First-principles data

Crystal  Space group  System  Method  Remark  Result
hydrogenated amorphous SiC with 42 atomic percent hydrogen (simulated as Si₄₀C₄₄H₆₀)  -  one CO molecule, static, min.-energy site, 1 cell, d(center–nearest atom) = 2.84 Å in pristine glass, min. contact d(O···H) = 2.60 Å  r2SCAN+rVV10  the glass is a bond-switching model; for the intact gas, which may also react with the glass  QTAIM charge of the molecule -0.02 e; bond length r of the molecule 1.138 Å; maximum displacement magnitude among the glass matrix atoms 0.05 Å; ΔE_strain of the amorphous host 0.00 eV
gas-phase electron-impact reaction e + Ca(O₂CH) → Ca + O₂CH⁺ + 2e with rearrangement of the cation  -  -  PBE0-D3(BJ)//ωB97X-D3(BJ)  not checked against measurements  thermochemical threshold Eth(0 K) 12.32 eV
Cl in place of one Al atom 4.3 Å below the Al/Rh-terminated RhAl(110) surface  -  -  RPBE on rescaled rev-vdW-DF2 geometries  the same calculation in rev-vdW-DF2 missed its lab check on pure metals  substitution energy of Cl for Al (Cl referenced to gas-phase HCl minus ½ H₂, Al to solid Al) 6.39 eV
brookite TiO2 with 1 Al for Ti and 1 P for Ti in 16 formula units  -  energetically preferred among sampled configurations, mechanically free, P1 structure  r2SCAN+rVV10  not checked against measurements; the brookite cell's phonons weren't tested  mean bond distance around Ti 1.939 Å; effective coordination number (ECN) of titanium 5.7; mean bond distance around Al 1.902 Å; effective coordination number (ECN) of aluminum 5.9; mean bond distance around P 1.725 Å; effective coordination number (ECN) of phosphorus 5.9
t-ZrO₂ (space group P42/nmc) with 6.25% Ge placed in adjacent cation planes in turn, the planes perpendicular to c of the polar phase  -  Zr₃₀Ge₂O₆₄ supercell, zero stress  r2SCAN+rVV10  -  mean Bader net atomic charge on germanium 2.49 e; mean Bader net atomic charge on zirconium 2.70 e; mean Bader net atomic charge on oxygen -1.34 e
Q³ α-cristobalite SiO₂(101) surface (4.9 SiOH nm⁻²)  -  band of the O-H stretch of hydrogen-bonded OH bonded to Si (the lower in wavenumber of 2 such; one mode per cell) at the reacting site before the step O-Hf(C5H5)(NMe2)2* → O-HfH(C5H5)(NMe2)* + MeN=CH2 (earlier: HfCp(NMe2)3 binds at O-H and loses NMe2 as HNMe2), simulation cell of 1.6 nm²  PBEsol  such values missed their lab check in r2SCAN+rVV10  band position (harmonic approximation) 1559 cm-1
InGaZnO₄ (amorphous)  -  one H2 molecule, at the bottleneck of one simulation cell, in a ring of 2 Ga, 1 In, 2 Zn and 5 O atoms, centered 1.55 Å from the nearest atom of the unperturbed glass, shortest contact H–O 1.86 Å  r2SCAN+rVV10  a learned potential made the glass; bonds of the glass change; for the intact gas, which may also react with the glass  jump length across the barrier 3.9 Å; maximum net displacement of a glass atom in the jump over the barrier 1.0 Å; diffusion barrier of that individual hop from its less stable site, with coarser settings 0.67 eV; hopping barrier for that one jump from its deeper minimum, using coarser settings 0.96 eV
amorphous HfO2 with 6.7 OH per nm²  -  methoxo(methyl)bis(methylcyclopentadienyl)hafnium adsorbed on a full inhibitor layer of butanethiol (bound by BuSH + OH* → C4H9S* + H2O; 3.3 per nm²), 1.19 nm² cell, gas at 10 Pa  transition-state theory on optB88-vdW//r2SCAN+rVV10  not checked against measurements; one patch of a glass that a learned potential made; with estimated vibrations  log10(θ) at adsorption-desorption equilibrium for the intact molecule, 250 °C, reactions ignored -3.0
β-Si₃N₄  P6₃/m  Bi_Si center, q = -1  r²SCAN  such values missed their lab check  initial-state chemical shift of the nitrogen 1s binding energy for one atom 5.3 Å from the centre of the defect, referenced to the perfect lattice -0.83 eV
reaction AlH2(EtCp)* → AlH(EtCp)* + H* on Al/Ni-terminated NiAl(110)  -  -  rev-vdW-DF2  this method puts whole depositions too far uphill  energy change of the surface reaction, each species adsorbed on its own -0.13 eV
(111) face of TiN with a full O adlayer, one-third H-capped, occupying the positions of the missing next N layer  -  C atom (in C6H16N, which has no bond to the surface; bonded to 3 H and C; one of 3 alike) of reacted NEt3 (turned into C6H16N (with H from the slab, with no bond to the surface)), θ = 1.08 nm⁻²  RPBE ΔSCF on r2SCAN+rVV10 geometries  not checked against measurements; an idealized termination; other products may be lower; the hole is probably overscreened in this small cell; a charge-transfer final state, so the main line may lie higher  core-level C 1s binding-energy shift (relative to C bonded to 3 H and C in gaseous NEt3, after adding the adsorbate-free surface's work function) -0.63 eV
perovskite-phase SrTiO₃ with 1 zinc substituted for titanium and 1 oxygen vacancy for every 4 formula units  -  lowest-energy config. found, stress = 0, SG Cm  DD-PBE0 on r2SCAN+rVV10 geometries  not checked against measurements; its symmetry isn't settled  calculated band gap 3.52 eV
amorphous In-Ga-Zn oxide (In:Ga:Zn = 3:1:2)  -  Zn atom (bonded to 4 O; 2.90 Å from the defect) at interstitial H (charge -1; as H on metal; nearest metals In at 1.7 Å, Ga at 1.9 Å, Zn at 2.9 Å, Ga at 3.0 Å and Ga at 3.2 Å)  r²SCAN  not checked against measurements; a learned potential made the glass; usually not the lowest form at this charge; without the cell's charged background, about 0.2 eV higher per unit of positive charge; with the core hole its sign may differ  initial-state zinc 1s core-electron binding energy minus its mean value in the film without defects -0.16 eV; initial-state ΔBE(Zn 1s) vs. the same atom without the defect -0.18 eV
wurtzite Al0.67Sc0.33N with P on 2.08% of the anion sites  -  stress-free, one quasi-random Al32Sc16PN47 cell  r²SCAN  the same calculation in r2SCAN+rVV10 missed its lab check  electromechanical coupling coefficient k_t² 17.8 %
H-terminated Ge(001)-(2×1) except at the reaction site  -  reaction B2H6(g) → BH3* + BH3(g) (dissociative adsorption; one BH3 stays on the Ge atom) at the two atoms of one dimer (bare Ge and bare Si), surface supercell of 2.56 nm²  HSE06-D3(BJ)//r2SCAN+rVV10 with a ωB97M-V cluster correction  r2SCAN+rVV10 missed its lab check on barriers; the products lie above the transition state; the saddle covers only part of the step  Ea (relative to the adsorbed state) 0.40 eV; ETS − E(separated reactants) 0.07 eV; overall activation energy, largest rise from any state to a later one, with desorption included 0.49 eV
a-InZnO (In:Zn = 1:2)  -  Zn atom (bonded to 4 O at 1.95 to 2.09 Å), undefected host, quenched structure no. 1  HSE06 on r2SCAN geometries  such values missed their lab check; a learned potential made the glass  ⁶⁷Zn quadrupolar coupling constant C_Q 12.0 MHz